Computed values

| compound | space group | theory | V/N [Å³ per atom] |
|---|---|---|---|
| NbZr2S3Te3 | Cm | HSE06+D3(BJ) | 23.3 |
| Cs3K2AgSb2 (cesium potassium silver antimonide) | R-3m | PBEsol | 40.1 |